DFT results

Formula, Symmetry, System, Functional, Remark, Result
zinc-blende ZnS, F-43m, "P-for-S substitution, charge 0, D2d but nearly Td symmetry, local vibrational mode: the only one, 2-fold degenerate, in a phonon gap", r²SCAN, the cell may be too small; may depend on the cell's size and k-points, KE(defect P)/KE(mode) 0.28; fraction of the mode's kinetic energy on a Zn atom 2.32 Å from the defect's P atom (largest fraction among 4 such atoms) 0.05; 2nd largest fractional contribution to the mode kinetic energy among the 4 Zn neighbours 2.32 Å away from the P of the defect 0.05; kinetic energy fraction of the mode localised on the 3rd largest contributor of the 4 Zn neighbours at 2.32 Å from the defect P 0.05; fraction of the mode's kinetic energy on a Zn atom 2.32 Å from the defect's P atom (4th largest fraction among 4 such atoms) 0.05; squared amplitude of the normalised mass-weighted eigenvector on a nearby S atom (highest value among 4 such atoms) 0.04
ZnO, -, "Al–Na complex (Al_Zn–Na_Zn), charge 0, C1 symmetry, local vibrational mode: the 2nd highest of 7, mainly a stretch of O-Al", r²SCAN, -, fractional contribution to the mode's kinetic energy from the larger contributor of 2 oxygen atoms 1.79 Å from the defect's aluminum 0.42; KE(defect Al)/KE(mode) 0.38; kinetic energy distribution (KED) fraction for the more weakly contributing of 2 O atoms located 1.79 Å from the defect Al 0.12; angle of the mode eigenvector to the crystallographic c axis at the defect's aluminum atom 78 deg
GaN, -, "Ca–Be complex (Ca_Ga–Be_i), charge +1, C1 but nearly Cs symmetry, local vibrational mode: the 3rd highest of 9 found about its light atoms, mostly of atoms other than the defect's Be", r²SCAN, further local modes may be missing; may lie within the host's longitudinal optical band, fraction of the mode's kinetic energy on one N atom 1.67 Å from the defect Be atom 0.21; fraction of the mode's kinetic energy on one N atom 1.68 Å from the defect Be atom 0.19; fraction of the mode's kinetic energy on one N atom 1.59 Å from the defect Be atom 0.14; fraction of the mode's kinetic energy on a nearby N atom 0.07; KE(defect Be)/KE(mode) 0.02
zinc-blende Si0.5Ge0.5, -, "B–Sb complex (B_Si–Sb_Si), an ordered alloy, charge 0, Cs symmetry, local vibrational mode: the highest of 3", r²SCAN, -, KE(defect B)/KE(mode) 0.92; mode KE fraction on one Ge (2.13 Å from defect B) 0.04; displacement angle θ relative to ⟨100⟩ (defect B) 18 deg